Q: What does ωB97M-V//ωB97X-D3(BJ) give for gaseous Si(CH2Ph)F2 (name: (benzyl)difluorosilicon) (remark: not checked against measurements)?
A: The adiabatic ionization energy (the cation is rearranged) is 6.66 eV.

Task: estimate the r2SCAN result for Ar bound to the Cu vacancy in tetragonal CuAl2 (I4/mcm, No. 140) (Ar next to 11 Al and 3 Cu, one Al atom moved from its own site to a site of Cu, including the vacancy's formation, Ar taken from Ar gas, removed Cu referred to the pure element) (remark: not checked against measurements).
Answer: solution energy (without zero-point energy) 5.66 eV and solution energy (with zero-point energy) 5.70 eV

Task: estimate the ωB97M-V//r²SCAN+rVV10 result for the reaction H2(g) + Cl* → H* + HCl(g) (exchange with a surface group; the two bonds swap partners) at a surface Si atom on Cl-covered Si(001)-2×1, with one Ge atom just under the site (2.36 nm² cell) (remark: not checked against measurements).
Answer: activation barrier (from the adsorbed state) 2.11 eV, transition-state energy (relative to the separated reactants) 2.07 eV and reverse barrier (from the adsorbed products) 1.48 eV

Task: estimate the LAK ΔSCF on r²SCAN geometries result for an In atom (with a share of the trapped electrons; neighbours O at 2.06, 2.23, 2.24 and 2.26 Å; nearest metal Zn at 2.73 Å; 4.39 Å from the defect) at interstitial H (charge -1; as a hydroxyl; nearest metals Zn at 2.4 Å, Zn at 2.5 Å, In at 2.5 Å, In at 2.6 Å and In at 2.7 Å) in In-Zn-O in the amorphous phase (In:Zn at. ratio 1:1) (remark: not checked against measurements; a learned potential made the glass; it may ionize in a larger cell; metals trap two of the electrons, and in HSE06 such forms are almost never as stable as charge +1; includes a lasting rearrangement of the glass; without the cell's charged background, about 0.2 eV higher per unit of positive charge).
Answer: core-level In 3d binding-energy shift (relative to its element's mean in the defect-free film) -0.55 eV

Task: estimate the rev-vdW-DF2//r²SCAN+rVV10 result for HfI4 adsorbed on a full inhibitor layer of trimethoxy(propyl)silane (bound by Si(nPr)(OMe)3 + H* → SiC5H13O2* + CH4O; 2.8 per nm²), less one molecule per cell, on amorphous SiO2 with 4.1 OH per nm² (1.45 nm² cell) (remark: not checked against measurements; one patch of a glass that a learned potential made; the slab has a lower form).
Answer: molecular adsorption energy (negative if bound) -1.10 eV

Q: What does r2SCAN give for the Σ33 [1-10](554) symmetrical tilt grain boundary in body-centered cubic tantalum (remark: not checked against measurements)?
A: The work of separation to the crystal's plain, relaxed faces is 4.38 J/m² and the work of cleaving the perfect crystal on the boundary's planes is 5.89 J/m².

Q: What does HSE06 ΔSCF on r²SCAN geometries give for a Zn atom (with a share of the trapped electrons; neighbours O at 1.96, 1.96 and 2.05 Å; nearest metal In at 2.74 Å; 2.91 Å from the defect) at interstitial H (charge -1; as a hydroxyl; nearest metals Zn at 2.3 Å, Ga at 2.5 Å, Zn at 2.6 Å, In at 2.8 Å and Zn at 2.9 Å) in amorphous In-Ga-Zn oxide (In:Ga:Zn = 4:2:3) (remark: not checked against measurements; a learned potential made the glass; it may ionize in a larger cell; metals trap two of the electrons, and in HSE06 such forms are almost never as stable as charge +1; includes a lasting rearrangement of the glass; without the cell's charged background, about 0.2 eV higher per unit of positive charge)?
A: The core-level Zn 2p binding-energy shift (relative to its element's mean in the defect-free film) is -0.49 eV.

Q: What does PBEsol ΔSCF on r²SCAN+rVV10 geometries give for a C atom (in C3H9Si; bonded to 3 H and Si; one of 3 alike) of reacted SiHMe3 (split into C3H9FSi (with F from the slab, with no bond to the surface) and H (on Si)) on 2×1-reconstructed Si(100) slab with both atoms of every dimer singly F-terminated (areal coverage of 0.85 per square nanometer) (remark: its lab check passed, but had no case like this; other products may be lower)?
A: The core-level C 1s binding energy (from the vacuum level of the adsorbate-free surface, calibrated to one measured line) is 290.02 eV.

Q: What does LDA give for rutile TiO2 with 1 Ti replaced by Si in a supercell of 8 formula units ((110) film at +2% biaxial strain, space group P1, the ideal rutile cell's axes a ≤ b, single domain at 0 K and fixed strain) (remark: the same calculation in r2SCAN+rVV10 missed its lab check; a very soft mode makes the permittivity uncertain normal to the film; functionals disagree on how polar it is; for one orientation of the dopants; the cell is polar, so this may be a frozen ferroelectric's response; undoped rutile TiO2 comes out much too soft)?
A: The lowest principal static permittivity is 137, the middle principal static permittivity is 218 and the highest principal static permittivity is 303.

Task: estimate the r²SCAN+rVV10//rev-vdW-DF2 result for SiH3F/PtSi(011), Si-terminated, axes b < a < c (remark: the same calculation in rev-vdW-DF2 missed its lab check on binding energies).
Answer: harmonic free energy of adsorption at 10 Pa (200 °C) 0.76 eV, harmonic free energy of adsorption at 10 Pa (300 °C) 0.96 eV and harmonic free energy of adsorption at 10 Pa (400 °C) 1.16 eV

Task: estimate the HSE06 result for As on N's site in β-Si3N4 (P63/m) (charge -1, spin 1/2, on the N site with 3 Si at a mean 1.74 Å, about C1 symmetry, nucleus: N with 3 Si at 1.70 to 1.77 Å, 1.77 Å from the atom with the most spin) (remark: this charge is never the stable one).
Answer: principal ¹⁴N hyperfine value (smallest in size) 47.3 MHz, principal ¹⁴N hyperfine value (middle in size) 47.6 MHz, principal ¹⁴N hyperfine value (largest in size) 52.7 MHz and core-polarization part of the isotropic ¹⁴N hyperfine coupling -0.53 MHz

Task: estimate the r²SCAN+rVV10 result for V_O at the 180° domain wall parallel to (010) in the polar orthorhombic Pca2₁ phase of Hf0.5Zr0.5O2 (with the tetragonal pattern kept and the polar layers in register, cations ordered in planes that alternate along c, at +1% biaxial strain across the polar axis, charge 0, defect at (0.25, 0.75, 0.25) of the non-polar parent's cell, 3-fold O site, one defect per 53 Å² of wall) (remark: not checked against measurements).
Answer: binding energy to the wall (positive if they attract) 0.071 eV and size of its energy difference between the two domains 0.022 eV